{"formula": "chlorine-covered silicon (001) 2×1 surface", "case": "reaction GeH2(g) + Cl* → GeH2Cl* (insertion in a surface bond) at a surface Ge atom next to Ge, A = 2.36 nm² per surface cell", "xc": "transition-state theory on ωB97M-V//r2SCAN+rVV10 with a CCSD(T) cluster correction", "remark": "not checked against measurements; a barrierless path may exist", "lg(r/s⁻¹) per free surface site, gas → TS, 1 Torr, 400 °C": 3.0, "lg(r/s⁻¹) per free surface site, gas → TS, 1 Torr, 600 °C": 2.7, "lg(r/s⁻¹) per free surface site, gas → TS, 1 Torr, 800 °C": 2.6, "lg(r/s⁻¹) per free surface site, gas → TS, 1 Torr, 1000 °C": 2.5, "log10 k_ads→TS (k in s⁻¹) at 400 °C": 11.5, "log10 k_ads→TS (k in s⁻¹) at 600 °C": 11.7}
{"formula": "H-terminated Ge(100)-(2×1) with one H per dimer atom", "case": "reaction Ge-H* + SiCl4 → Ge-SiCl3* + HCl (ligand exchange on a hydrogen-ended surface), A = 1.28 nm² per surface cell", "xc": "transition-state theory on HSE06-D3(BJ)//r2SCAN+rVV10", "remark": "not checked against measurements", "lg(r/s⁻¹) per free surface site, gas → TS, 1 Torr, 100 °C": -15.6, "lg(r/s⁻¹) per free surface site, gas → TS, 1 Torr, 200 °C": -11.8, "lg(r/s⁻¹) per free surface site, gas → TS, 1 Torr, 300 °C": -9.3, "lg(r/s⁻¹) per free surface site, gas → TS, 1 Torr, 400 °C": -7.5, "log10 k_ads→TS (k in s⁻¹) at 100 °C": -10.6, "log10 k_ads→TS (k in s⁻¹) at 200 °C": -5.6}
{"formula": "clean Ir(111)", "case": "reaction NH3 → NH2* + H* (dissociative adsorption), A = 1.02 nm² per surface cell", "xc": "transition-state theory on RPBE//r2SCAN+rVV10", "remark": "r2SCAN+rVV10 missed its lab check on barriers", "lg(r/s⁻¹) per free surface site, gas → TS, 1 Torr, 300 °C": -3.0, "lg(r/s⁻¹) per free surface site, gas → TS, 1 Torr, 400 °C": -2.2, "log10 k_ads→TS (k in s⁻¹) at 100 °C": -3.4, "log10 k_ads→TS (k in s⁻¹) at 200 °C": -0.1, "log10 k_ads→TS (k in s⁻¹) at 300 °C": 2.2, "log10 k_ads→TS (k in s⁻¹) at 400 °C": 3.7}
{"formula": "SiO₂(101) (α-cristobalite, 4.9 single silanols/nm²)", "case": "reaction O-SiHCl2* + H → O-SiHCl* + HCl (ligand's removal by a hydrogen atom; following O-H* + SiHCl3 → O-SiHCl2* + HCl; the grafted Si is bonded to one O of the surface), in-plane supercell area of 1.63 nm²", "xc": "transition-state theory on HSE06-D3(BJ)//r2SCAN+rVV10", "remark": "not checked against measurements", "log_10 r for barrier crossing from the gas phase (r in s⁻¹ per unoccupied site, p = 1 Torr, T = 100 °C)": -4.3, "log_10 r for barrier crossing from the gas phase (r in s⁻¹ per unoccupied site, p = 1 Torr, T = 200 °C)": -2.2, "log_10 r for barrier crossing from the gas phase (r in s⁻¹ per unoccupied site, p = 1 Torr, T = 300 °C)": -0.9, "log_10 r for barrier crossing from the gas phase (r in s⁻¹ per unoccupied site, p = 1 Torr, T = 400 °C)": 0.1}
{"formula": "β-Si3N4(0001) with 6.0 F and 6.0 NH per nm²", "case": "etch step (*N)2SiF2 + HF(g) → (*N)SiF3 + *NH (HF breaking the Si-N back bond; once the site has reacted with 1 HF; the site also has a dative bond to *NH2), 1.50 nm² cell", "xc": "transition-state theory on HSE06-D3(BJ)//r2SCAN+rVV10 with a ωB97M-V cluster correction", "remark": "r2SCAN+rVV10 missed its lab check on barriers", "common logarithm of the rate in s⁻¹ per empty site for crossing the barrier from the gas at 1 Torr and 25 °C": -9.7, "common logarithm of the rate in s⁻¹ per empty site for crossing the barrier from the gas at 1 Torr and 250 °C": -4.6, "common logarithm of the rate in s⁻¹ per empty site for crossing the barrier from the gas at 1 Torr and 600 °C": -1.8}
{"formula": "GaAs(110), with one OH on each top Ga and one H on each top As", "case": "etch step *AsH + HF(g) → F (on 1 Ga) + *AsH-H (HF splitting its H-F bond), surface area of 1.35 nm² per cell", "xc": "transition-state theory on RPBE//r2SCAN+rVV10", "remark": "not checked against measurements; a higher saddle may lie on the way; the surface is metastable, as it has a lower form", "log10 of the pseudo-first-order rate constant in s⁻¹ per free site, from the gas at 1 Torr and 250 °C": -11.2, "log10 of the pseudo-first-order rate constant in s⁻¹ per free site, from the gas at 1 Torr and 600 °C": -5.9, "log10 k_ads→TS (s⁻¹) at 25 °C, adsorbed state as reactant": -18.9, "log10 k_ads→TS (s⁻¹) at 250 °C, adsorbed state as reactant": -5.6, "log10 k_ads→TS (s⁻¹) at 600 °C, adsorbed state as reactant": 1.5}
{"formula": "Si(100)-(2×1):Cl with one Cl on each dimer atom", "case": "etch step (*Ge)(*Si)SiCl2 + HCl(g) → (*Si)SiCl3 + *GeH (HCl breaking the Si-Ge back bond; once the site has reacted with 1 Cl2; Ge in place of one of the site's Si neighbours), surface area of 1.18 nm² per cell", "xc": "transition-state theory on HSE06-D3(BJ)//r2SCAN+rVV10 with a CCSD(T) cluster correction", "remark": "r2SCAN+rVV10 missed its lab check on barriers; includes the strain of a crowded layer", "log10 of the pseudo-first-order rate constant in s⁻¹ per free site, from the gas at 1 Torr and 25 °C": -24.3, "log10 of the pseudo-first-order rate constant in s⁻¹ per free site, from the gas at 1 Torr and 250 °C": -12.7, "log10 of the pseudo-first-order rate constant in s⁻¹ per free site, from the gas at 1 Torr and 600 °C": -6.4, "log10 k_ads→TS (s⁻¹) at 25 °C, adsorbed state as reactant": -17.5}
{"formula": "hydroxyl-covered alpha-Al₂O₃(0001) with 15.3 OH groups per square nanometer in bridging positions", "case": "etch step *Al + *OH + HF(g) → *Al-F + H2O(g) (HF turning OH into H2O), surface area of 1.37 nm² per cell", "xc": "transition-state theory on rev-vdW-DF2//r2SCAN+rVV10", "remark": "not checked against measurements; a lower path may exist", "log10 of the pseudo-first-order rate constant in s⁻¹ per free site, from the gas at 1 Torr and 250 °C": -6.4, "log10 of the pseudo-first-order rate constant in s⁻¹ per free site, from the gas at 1 Torr and 600 °C": -2.6, "log10 k_ads→TS (s⁻¹) at 25 °C, adsorbed state as reactant": -17.6, "log10 k_ads→TS (s⁻¹) at 250 °C, adsorbed state as reactant": -4.3, "log10 k_ads→TS (s⁻¹) at 600 °C, adsorbed state as reactant": 2.7}
{"formula": "H-covered GaN(0001)", "case": "reaction GaH(g) + H* → GaH2* (insertion in a surface bond) at a surface Ga atom, H on three top atoms in four, 1.05 nm² cell", "xc": "transition-state theory on RPBE//r2SCAN+rVV10", "remark": "not checked against measurements", "lg(r/s⁻¹) per free surface site, gas → TS, 1 Torr, 900 °C": 3.8, "lg(r/s⁻¹) per free surface site, gas → TS, 1 Torr, 1100 °C": 3.7, "log10 k_ads→TS (k in s⁻¹) at 700 °C": 5.3, "log10 k_ads→TS (k in s⁻¹) at 900 °C": 6.7, "log10 k_ads→TS (k in s⁻¹) at 1100 °C": 7.7}
{"formula": "clean m-HfO₂(1̄11)", "case": "etch step CH3F(g) → CH3 (on 1 O) + F (on 1 Hf) (CH3F breaking its C-F bond), surface area of 1.31 nm² per cell", "xc": "transition-state theory on rev-vdW-DF2//r2SCAN+rVV10", "remark": "not checked against measurements", "log10 of the pseudo-first-order rate constant in s⁻¹ per free site, from the gas at 1 Torr and 25 °C": -11.7, "log10 of the pseudo-first-order rate constant in s⁻¹ per free site, from the gas at 1 Torr and 250 °C": -6.0, "log10 of the pseudo-first-order rate constant in s⁻¹ per free site, from the gas at 1 Torr and 600 °C": -2.8, "log10 k_ads→TS (s⁻¹) at 25 °C, adsorbed state as reactant": -10.8, "log10 k_ads→TS (s⁻¹) at 250 °C, adsorbed state as reactant": -1.0, "log10 k_ads→TS (s⁻¹) at 600 °C, adsorbed state as reactant": 4.2}
{"formula": "hydrogen-terminated 4H-SiC (0001̄) with bilayer-height steps", "case": "reaction CH3(g) + H* → CH4(g) (abstraction by a radical) at a surface Si atom at a step's edge, A = 2.62 nm² per surface cell", "xc": "transition-state theory on ωB97M-V//r2SCAN+rVV10", "remark": "r2SCAN+rVV10 missed its lab check on barriers", "lg(r/s⁻¹) per free surface site, gas → TS, 1 Torr, 1100 °C": 3.4, "lg(r/s⁻¹) per free surface site, gas → TS, 1 Torr, 1350 °C": 3.6, "lg(r/s⁻¹) per free surface site, gas → TS, 1 Torr, 1600 °C": 3.8}
{"formula": "LaF₃ (0001)", "case": "ligand transfer F* + Al(CH3)3 → CH3* + AlF(CH3)2, which hands CH3 to a top La atom (originally bonded to 9 F), surface area of 1.33 nm² per cell", "xc": "transition-state theory on ωB97M-V//r2SCAN+rVV10", "remark": "r2SCAN+rVV10 missed its lab check on barriers; a higher saddle may lie on the way; a lower path may exist; the products lie above the transition state", "log10 of the pseudo-first-order rate constant in s⁻¹ per free site, from the gas at 1 Torr and 350 °C": -2.4, "log10 k_ads→TS (s⁻¹) at 150 °C, adsorbed state as reactant": -7.4, "log10 k_ads→TS (s⁻¹) at 250 °C, adsorbed state as reactant": -3.7, "log10 k_ads→TS (s⁻¹) at 350 °C, adsorbed state as reactant": -1.1}
{"formula": "MgO(100) (clean surface)", "case": "etch step SOCl2(g) → Cl (on 1 Mg) + SOCl (on 2 Mg and 1 O) (SOCl2 breaking its S-Cl bond), simulation cell of 1.41 nm²", "xc": "transition-state theory on r2SCAN+rVV10", "remark": "not checked against measurements; a lower path may exist", "common logarithm of the rate in s⁻¹ per empty site for crossing the barrier from the gas at 1 Torr and 250 °C": 0.5, "common logarithm of the rate in s⁻¹ per empty site for crossing the barrier from the gas at 1 Torr and 600 °C": 0.6, "log10 of the elementary-step rate constant in s⁻¹ from the adsorbed state at T = 25 °C": 0.2, "log10 of the elementary-step rate constant in s⁻¹ from the adsorbed state at T = 250 °C": 5.4, "log10 of the elementary-step rate constant in s⁻¹ from the adsorbed state at T = 600 °C": 8.1}
{"formula": "clean Si(001)-2×1", "case": "reaction SiH3CH3(g) → SiH2CH3* + H* (dissociative adsorption; SiH2CH3 goes to the Si atom and H to the Ga atom) at the two atoms of one dimer (bare Si and bare Ga), 2.36 nm² cell", "xc": "transition-state theory on RPBE//r2SCAN+rVV10", "remark": "r2SCAN+rVV10 missed its lab check on barriers; a lower path may exist", "lg(r/s⁻¹) per free surface site, gas → TS, 1 Torr, 400 °C": -3.4, "lg(r/s⁻¹) per free surface site, gas → TS, 1 Torr, 600 °C": -2.0, "lg(r/s⁻¹) per free surface site, gas → TS, 1 Torr, 800 °C": -1.1, "lg(r/s⁻¹) per free surface site, gas → TS, 1 Torr, 1000 °C": -0.4}